Simulation summary

r2SCAN+rVV10 gives the etch step (*O)2SiF2 + H2O(g) → (*O)SiF2(OH) + *OH (H2O breaking the Si-O back bond; once the site has reacted with 1 HF) on α-quartz SiO2(10-10) with 7.6 vicinal silanols per nm² (1.31 nm² cell) (remark: not checked against measurements) an adsorption energy E_ads before reaction (negative = exothermic) of -0.77 eV and a reaction energy ΔEr (product relative to isolated reactants) of -0.47 eV.